First-principles data

| Compound | Space group | Method | Remark | Theoretical band gap [eV] |
|---|---|---|---|---|
| ZnHf3N2 | P63/mmc | DFT-r2SCAN | - | 0.00 |
| monoclinic K2Zr(C2O4)3·2H2O | C2/c | DFT-HSE06 | - | 4.43 |
| BaTmF5 | C2/c | DFT-HSE06 | 4f levels left out | 9.66 |
| monoclinic La8MgHf4O20 | Pm | DFT-HSE06 | - | 1.51 |